Computed values

With PBEsol on HSE06 geometries, we obtain for S_Si-Va_Si in c-silicon (charge -1, spin 1/2, about Cs symmetry, nucleus: Si with 4 Si at 2.36 to 2.38 Å, 6.24 Å from the atom with the most spin, mean of 2 alike) (remark: not a gapped ground state in this method; sensitive to the k-mesh; rough, as it's sensitive to the k-mesh; the isotropic part lacks core polarization) an isotropic ²⁹Si hyperfine coupling a of -7.05 MHz and an axial ²⁹Si hyperfine coupling b (A∥ = a + 2b) of -0.83 MHz.